Computed values

MoTaN (space group P4/nmm), r2SCAN structure; r2SCAN + Boltzmann transport with a constant mean free path (remark: this method missed its lab check; the lattice has imaginary phonons at 295 K in one or more functionals; so anisotropic that a polycrystal's value can lie far from the mean); 295 K Hall concentration (unsigned, from the mean Hall coefficient) 2.07 ×10²² cm⁻³; Hall-effect mobility at 295 K per nm of carrier mean free path 2.29 cm2/V·s